Computed values

cubic yttrium sesquioxide (space group Ia-3, No. 206), F_O-Si_Y pair, charge +2, C1 symmetry, atom: the defect's F, with 3 Y and 2 O as neighbours by r2SCAN → on-site force constant (stiffest axis, with all other atoms held) 12.0 eV/Å², on-site force constant (middle axis, with all other atoms held) 6.03 eV/Å², on-site force constant (softest axis, with all other atoms held) 3.26 eV/Å²